When the barium germanide Ba<sub>2</sub>Ge (space group #62) (uniaxial [100] strain of -1%) is calculated with SevenNet-l3i5+D3(BJ) (machine-learned potential), the energy relative to the unstrained cell is 0.209 meV/atom and the uniaxial stress, positive in tension is -0.170 GPa.
When the titanium carbide Ti<sub>4</sub>C<sub>3</sub> (space group #160) (uniaxial [0001] strain of +1%) is calculated with GFN1-xTB (tight binding), the energy relative to the unstrained cell is 1.056 meV/atom and the uniaxial stress, positive in tension is 2.952 GPa.
We ran PBE on the lithium tantalum niobium oxide Li<sub>2</sub>TaNbO<sub>6</sub> (space group #148) (under biaxial strain of +3.6% in the (0001) plane, other dimensions fixed) and found that its energy relative to the unstrained cell is 23.24 meV/atom and its mean in-plane stress, positive in tension is 8.972 GPa.
When CaZrO3 (space group Cm) (-0.8% biaxial strain in the (010) plane) is calculated with r2SCAN, the energy relative to the unstrained cell is 0.985 meV/atom and the mean in-plane stress, positive in tension is -1.429 GPa.
We ran SevenNet-0 (machine-learned potential) on cobalt monoaluminide (space group #8) ((010) plane strained biaxially by -1%) (remark: doubtful: it relaxed to a cell whose proportions differ from the given one's by over 8%) and found that its energy relative to the unstrained cell is 1.083 meV/atom and its mean in-plane stress, positive in tension is -1.400 GPa.
When a freestanding sheet of tungsten(IV) sulfide (biaxially strained in plane by +1.5%) is calculated with GFN1-xTB (tight binding), the energy relative to the unstrained cell is 5.654 meV/atom and the mean in-plane stress, positive in tension is 1.976 N/m.
When the iron cobalt oxide FeCoO<sub>2</sub> (space group #123) ((001) plane strained biaxially by +0.75%) is calculated with PET-OMat-S (machine-learned potential) (remark: not the ground state), the energy relative to the unstrained cell is 0.481 meV/atom and the mean in-plane stress, positive in tension is 1.004 GPa.
When the copper aluminum chromium sulfide CuAlCr<sub>4</sub>S<sub>8</sub> (space group #216) ((111) plane strained biaxially by -1%) is calculated with PET-OMat-S (machine-learned potential), the energy relative to the unstrained cell is 1.941 meV/atom and the mean in-plane stress, positive in tension is -1.711 GPa.
We ran BLYP+D3(BJ) on Ga<sub>4</sub>Se<sub>3</sub>S (space group #160) ((0001) plane strained biaxially by +0.8%) and found that its energy relative to the unstrained cell is 1.156 meV/atom and its mean in-plane stress, positive in tension is 0.966 GPa.
We ran PET-OMAD-S (machine-learned potential) on ZrTiSi2 (space group Pmn21) (-4.5% biaxial strain in the (001) plane, other dimensions held) and found that its energy relative to the unstrained cell is 77.52 meV/atom and its mean in-plane stress, positive in tension is -19.39 GPa.
We ran SevenNet-l3i5+D3(BJ) (machine-learned potential) on the lanthanum scandium aluminum oxide La<sub>2</sub>ScAlO<sub>6</sub> (space group #148) (under biaxial strain of +1.6% in the (0001) plane, other dimensions fixed) and found that its energy relative to the unstrained cell is 8.146 meV/atom and its mean in-plane stress, positive in tension is 6.534 GPa.
When NiSi (space group Pmmn) (+3.6% biaxial strain in the (001) plane, other dimensions held) is calculated with PET-OMAD-S (machine-learned potential), the energy relative to the unstrained cell is 31.91 meV/atom and the mean in-plane stress, positive in tension is 11.48 GPa.
When Sn<sub>2</sub>GeSi<sub>2</sub> (space group #160) ((0001) plane strained biaxially by -2%) is calculated with PET-MAD-S 1.6 (machine-learned potential), the energy relative to the unstrained cell is 8.555 meV/atom and the mean in-plane stress, positive in tension is -2.667 GPa.
We ran PBE on the cadmium zinc sulfide CdZnS<sub>2</sub> (space group #156) ((0001) plane strained biaxially by +1.2%) and found that its energy relative to the unstrained cell is 1.933 meV/atom and its mean in-plane stress, positive in tension is 1.234 GPa.
When Al<sub>8</sub>As<sub>7</sub>Sb (space group #6) (uniaxial [010] strain of -2.4%) is calculated with MACE-MPA-0 (machine-learned potential), the energy relative to the unstrained cell is 4.003 meV/atom and the uniaxial stress, positive in tension is -2.189 GPa.
When Ir<sub>3</sub>Ni<sub>3</sub>GeSi<sub>2</sub> (space group #174) ((0001) plane strained biaxially by -0.75%) is calculated with PET-OMat-S (machine-learned potential), the energy relative to the unstrained cell is 0.972 meV/atom and the mean in-plane stress, positive in tension is -1.678 GPa.
When Al<sub>4</sub>PAs<sub>3</sub> (space group #25) (under biaxial strain of +3% in the (001) plane, other dimensions fixed) is calculated with PBE, the energy relative to the unstrained cell is 19.23 meV/atom and the mean in-plane stress, positive in tension is 4.227 GPa.
When KNaSbNbO6 (space group F-43m) (+3% biaxial strain in the (110) plane) is calculated with PBE, the energy relative to the unstrained cell is 21.77 meV/atom and the mean in-plane stress, positive in tension is 8.865 GPa.
When Mg<sub>7</sub>V intermetallic (space group #139) ((110) plane strained biaxially by +2.4%) is calculated with PET-OMat-S (machine-learned potential) (remark: doubtful), the energy relative to the unstrained cell is 1.344 meV/atom and the mean in-plane stress, positive in tension is 0.416 GPa.
We ran PBE on a freestanding sheet of PbPS<sub>3</sub> (biaxially strained in plane by +1%) and found that its energy relative to the unstrained cell is 0.837 meV/atom and its mean in-plane stress, positive in tension is 0.413 N/m.
We ran EAM (force field) on Fe<sub>2</sub>Mo intermetallic (space group #194) (under biaxial strain of +3% in the (10-10) plane, other dimensions fixed) and found that its energy relative to the unstrained cell is 34.77 meV/atom and its mean in-plane stress, positive in tension is 13.55 GPa.
We ran PBE on a freestanding sheet of WMoS<sub>2</sub>Se<sub>2</sub> (biaxially strained in plane by +1.6%) and found that its energy relative to the unstrained cell is 7.070 meV/atom and its mean in-plane stress, positive in tension is 2.265 N/m.
When InAlPSb (space group #25) ((001) plane strained biaxially by +2%) is calculated with revPBE+D3(BJ), the energy relative to the unstrained cell is 5.247 meV/atom and the mean in-plane stress, positive in tension is 1.564 GPa.
We ran LDA on CdZrCSe (space group #156) (uniaxial [0001] strain of -2%) and found that its energy relative to the unstrained cell is 2.310 meV/atom and its uniaxial stress, positive in tension is -1.776 GPa.